DFT results

Compound & Symmetry & Theory & Remark & Mean Fermi velocity [10⁵ m/s] \\
\hline
monoclinic GeSn & C2/m, No. 12 & PBEsol+SOC & doubtful & 8.597 \\
tetragonal RhV$_2$W & P4/mmm, No. 123 & LDA & doubtful & 2.601 \\